Calculated properties

Within DFT (r2SCAN), Co5B2P (space group I4/mcm) is found to have a max. atomic moment of 1.30 Bohr magnetons, a net magnetization of 0.92 T, a magnitude of the spin polarization at the Fermi level of 26 % and an energy of the lowest non-ferromagnetic order relative to the ferromagnetic state of 6 meV per magnetic atom.

Cu3 H2 Mo2 O10 (space group P-1) was studied in r²SCAN+U (remark: the magnetic order is undecided), where its max. atomic moment equals 0.75 Bohr magnetons, its net magnetization equals 0.17 T and its energy of the lowest non-ferromagnetic order relative to the ferromagnetic state equals 0.0 meV per magnetic atom.

Within DFT (r2SCAN), GdAsTe (space group Pnma) is found to have a max. atomic moment of 7.05 Bohr magnetons, a net magnetization of 0.00 T and an energy of the lowest non-ferromagnetic order relative to the ferromagnetic state of -6 meV per magnetic atom.

Cs1 O3 (space group P2_1/c) was studied in hybrid DFT (HSE06) (remark: the magnetic order is undecided), where its max. atomic moment equals 0.30 Bohr magnetons, its net magnetization equals 0.00 T and its energy of the lowest non-ferromagnetic order relative to the ferromagnetic state equals 0.0 meV per magnetic atom.